Calculated properties

Within r²SCAN+rVV10, the (010) surface plane of orthorhombic thionyl fluoride (SOF2) (space group Pca21) is found to have a surface energy σ of 0.10 J m⁻².
Within DFT-r2SCAN, the (10-1) surface of Cs2Li2SnO4 (space group P-1) is found to have a surface energy σ of 0.39 J m⁻².
Within r²SCAN+rVV10, a tetragonal In4Se(231) slab (space group I4/m) (remark: perhaps lowered by a distortion) is found to have a surface energy σ of 0.36 J m⁻².
Within DFT-r2SCAN, a rhombohedral GaAlF6(10-10) slab (space group R-3) is found to have a surface energy σ of 0.97 J m⁻².
Within DFT-r2SCAN, a rhombohedral HfTi2Nb4Mo(11-23) slab (space group R-3m) is found to have a surface energy σ of 2.26 J m⁻².
The (111) surface plane of orthorhombic tantalum oxynitride (TaON) (space group Pca21) was studied in DFT-r2SCAN, where its surface energy σ equals 1.51 J m⁻².
an orthorhombic HfTaP2(013) slab (space group Imm2) was studied in DFT-r2SCAN, where its surface energy σ equals 1.91 J m⁻².
a tetragonal Li6Cd5SnSb4(132) slab (space group I-4) was studied in r²SCAN+rVV10, where its surface energy σ equals 0.59 J m⁻².
The (21-30) surface plane of hexagonal boron phosphide (BP) (space group P63mc) was studied in r²SCAN+rVV10, where its surface energy σ equals 2.34 J m⁻².
The (110) surface of KNaSb2Se4 (space group P2/c) was studied in r²SCAN+rVV10, where its surface energy σ equals 0.26 J m⁻².
The (010) surface of TeO2 (space group Pbcn) was studied in DFT-r2SCAN, where its surface energy σ equals 0.22 J m⁻².
The (130) surface of Y3SiSe2 (space group Immm) was studied in DFT-r2SCAN, where its surface energy σ equals 0.71 J m⁻².
Within DFT-PBEsol, the (01-15) surface plane of rhombohedral molybdenum diboride (MoB2) (space group R-3m) is found to have a surface energy σ of 2.47 J m⁻².
a tetragonal MgIn4N5(132) slab (space group I-4) was studied in r²SCAN+rVV10, where its surface energy σ equals 1.66 J m⁻².
Within r²SCAN+rVV10, the (122) surface of MgGaSbSe (space group Pmn21) is found to have a surface energy σ of 0.63 J m⁻².
an orthorhombic TiAl5(021) slab (space group Cmmm) was studied in DFT-r2SCAN, where its surface energy σ equals 1.26 J m⁻².
Within DFT-r2SCAN, a monoclinic MnBeB3(111) slab (space group P21/m) (spin-unpolarized) is found to have a surface energy σ of 2.43 J m⁻².
The (501) surface of GeO2 (space group C2/m) was studied in DFT-r2SCAN, where its surface energy σ equals 1.13 J m⁻².
an orthorhombic Sr7LaPt2(310) slab (space group Cmmm) was studied in DFT-r2SCAN, where its surface energy σ equals 0.41 J m⁻².
Within DFT-r2SCAN, the (20-25) surface of 9R-BaRuO3 (space group R-3m) is found to have a surface energy σ of 0.99 J m⁻².
Within r²SCAN+rVV10, the (20-1) surface plane of monoclinic tantalum triselenide (TaSe3) (space group P21/m) is found to have a surface energy σ of 0.26 J m⁻².
a trigonal NaNiIO6(2-1-12) slab (space group P312) (spin-unpolarized) was studied in r²SCAN+U, where its surface energy σ equals 0.74 J m⁻².
Within DFT-r2SCAN, the (001) surface of CdSc2O4 (space group Cmcm) is found to have a surface energy σ of 1.21 J m⁻².
The (103) surface of AgGaGeSe4 (space group I-4) was studied in r²SCAN+rVV10, where its surface energy σ equals 0.51 J m⁻².
Within DFT-r2SCAN, a hexagonal WRu3(10-10) slab (space group P63/mmc) is found to have a surface energy σ of 2.73 J m⁻².
Within r²SCAN+rVV10, a trigonal Zn5Te4Se(10-10) slab (space group P3m1) is found to have a surface energy σ of 0.39 J m⁻².
a monoclinic GdIr3O6(130) slab (space group C2/m) was studied in DFT-r2SCAN, where its surface energy σ equals 1.44 J m⁻².
The (213) surface of CuPN2 (space group I-42d) was studied in DFT-r2SCAN (remark: may be polar), where its surface energy σ equals 1.61 J m⁻².
Within DFT-r2SCAN, a tetragonal ScGeO(001) slab (space group P4/nmm) is found to have a surface energy σ of 1.06 J m⁻².
a hexagonal SrAu4Zn(11-21) slab (space group P-6m2) was studied in DFT-r2SCAN (remark: perhaps lowered by a distortion), where its surface energy σ equals 0.75 J m⁻².
a tetragonal Ta3W4GeSi13(001) slab (space group I4mm) was studied in r²SCAN+rVV10, where its surface energy σ equals 2.06 J m⁻².
a cubic Ba3Bi4O12(310) slab (space group Im-3) was studied in DFT-PBEsol, where its surface energy σ equals 0.76 J m⁻².